Simulation summary

crystal, case, method, Ru-N separation at the saddle point for the dissociating bond [angstrom], "imaginary frequency of the transition state (magnitude, rigid slab) [cm⁻¹]", "Q_ads^TS (Bader, net) [e]", "ZPE correction to E_a,fwd [eV]"
reaction Ru(Me-amd)(CO)* → Ru(CO)* + Me-amd* on Ru/Si-terminated CsCl-type RuSi(110), "Me-amd: N,N'-dimethylacetamidinate", rev-vdW-DF2, 3.05, 105, -1.13, -0.01